First-principles data

At the r²SCAN+rVV10 with HSE06 band edges level, a film of AlN(112̄0) on Cs₂TeCl₆(100) shows a valence offset (film less substrate) of 0.814 eV and a conduction offset (film less substrate) of 3.27 eV.
According to r2SCAN, Al3 Cu1 Sc2 (R3̄m) (remark: the magnetic order is undecided) has a net magnetic moment of 0.0 μB/atom.